compound & space group & theory & V/N [Å3/atom] \\
\hline
tetragonal Os$_{2}$Al$_{3}$ & I4/mmm, No. 139 & r²SCAN & 13.7 \\
ScNb5Ru6 & P2/m & r²SCAN & 15.8 \\
NaFe2Br6 & C2 & r2SCAN+U+rVV10 & 30.4 \\
Tl2TiI5Br & I4mm & r2SCAN+rVV10 & 36.4 \\
tetragonal Fe$_{2}$NbIn & P4/mmm, No. 123 & r²SCAN & 15.4 \\
monoclinic CdTiGeO$_{5}$ & C2/c, No. 15 & r²SCAN & 11.9 \\
monoclinic Li$_{2}$AgBi$_{3}$Se$_{6}$ & C2/m, No. 12 & r²SCAN & 24.6 \\
monoclinic Ti$_{2}$TaNbC$_{4}$ & P2/m, No. 10 & r²SCAN & 10.7 \\